Simulation summary

formula	space group	theory	E_f [eV/atom]
NbNa3O4	P2/c, monoclinic	DFT (r2SCAN)	-2.43
Bi2Pd4Sr3Sb2	P-3m1, trigonal	r2SCAN+rVV10	-0.76
CeCaNaBr6	P-31c, trigonal	r2SCAN+U	-2.15
BaCoF5	P212121	r2SCAN+U	-3.10